Formula  Space group  Functional  Result
Li₃AsSe₄  I4̄2m, #121  r2SCAN  magnetic moment 0.00 μB/atom
Ba3SbF4  P-3m1  r2SCAN+rVV10  mass density 5.11 g/cm^3; crystal binding energy relative to isolated atoms 4.93 eV atom⁻¹; DOS at the Fermi level 0.257 per eV per atom